Simulation summary

Formula & Symmetry & Functional & Modulus of rigidity (G) [GPa] & Young's modulus E [GPa] \\
\hline
rhombohedral PtAu2Sn4 & R-3m & r²SCAN+rVV10 & 10 & 30 \\
orthorhombic CrUO4 & Pbcn & r²SCAN+U & 74 & 196 \\
FeCo6Ga5 & Cmmm & r²SCAN & 95 & 243 \\
rhombohedral Sc2AsSe & R-3m & r²SCAN & 59 & 144 \\
In2VO5 & Pna21 & r²SCAN+U & 82 & 213 \\
monoclinic InSb3S6 & P21/m & r²SCAN+rVV10 & 19 & 46 \\
tetragonal MgRhBi & P42/mnm & r²SCAN+rVV10 & 44 & 113 \\
trigonal CoTe2 & P-3m1 & r²SCAN+rVV10 & 25 & 65 \\
CuAlGeSe4 & I-4 & r²SCAN+rVV10 & 29 & 73 \\
Ra3ZnO4 & R-3c & r²SCAN & 30 & 80 \\
triclinic Li2Fe3F8 & P-1 & r²SCAN+U & 27 & 72 \\
cubic perovskite SrFeO3 & - & r²SCAN & 105 & 257 \\
rhombohedral MoB3 & R-3m & r²SCAN & 234 & 548 \\
Cs2Mo3O10 & C2/c & r²SCAN & 8 & 22 \\
monoclinic SiPN3 & Cc & r²SCAN & 117 & 277 \\
tetragonal NdMn2Si2 & I4/mmm & r²SCAN & 69 & 165 \\
keithconnite (Pd20Te7) & - & r²SCAN & 23 & 66 \\
trigonal Mn4Fe2Ga3 & P-3m1 & r²SCAN & 45 & 118 \\
orthorhombic LaNiSi2 & Cmcm & GGA-PBEsol & 73 & 181 \\
Dy2VO5 & Pnma & r²SCAN+U & 73 & 188 \\
triclinic Au2SnF8 & P-1 & r²SCAN+rVV10 & 15 & 39 \\
orthorhombic SrLaIr & Pnma & r²SCAN & 14 & 39 \\
orthorhombic BaGd2O4 & Pnma & r²SCAN & 57 & 148 \\
Sc3V2Si3 & P63/mcm & r²SCAN & 89 & 206 \\
tetragonal BiGa2Se4 & P4/nnc & r²SCAN+rVV10 & 21 & 49 \\
fergusonite YNbO4 & C2/c & r²SCAN & 63 & 166 \\
monoclinic Sb3Se2 & C2/m & r²SCAN+rVV10 & 19 & 49 \\
cubic Sr6Mg23 & Fm-3m & r²SCAN & 18 & 46 \\
tetragonal Ni4FeS4 & I-42m & r²SCAN & 41 & 106 \\
orthorhombic VAl & Cmmm & r²SCAN & 82 & 198 \\
triclinic Hg2ReO5 & P-1 & r²SCAN+rVV10 & 11 & 29 \\
WSn2 & Fddd & r²SCAN & 80 & 200 \\